DFT results

Li8WSe3O16 (space group P2); DFT-LDA; average electron effective mass 1.05 m0
Mg6SeS2Te3 (space group P31m), +1% biaxial strain in the (0001) plane; TASK; average electron effective mass 0.31 m0
CuFeBi (space group P4/nmm); GGA-PBEsol; density of states within about 0.2 eV of the Fermi energy 0.405 states/eV per atom; DOS spin polarization near EF -8.71 %; isotropic shear modulus μ (Hill approximation) 39.44 GPa; isotropic Young's modulus in the Voigt–Reuss–Hill (VRH) scheme 103.2 GPa; stiffness matrix element C11 142.4 GPa; stiffness matrix element C12 83.58 GPa
BaSrPt2O6 (space group P3m1); GGA-PBEsol; ΔHf -1.6 eV per atom